DFT results

[r2SCAN+rVV10] monoclinic Br6 Sn1 V2 (space group C2/m): energy above competing phases = 78 meV/atom
[DFT (r2SCAN)] (101)-oriented tetragonal La1 Mn1 O6 Ti2 surface (space group P42/nmc): surface energy = 1.3 J/m²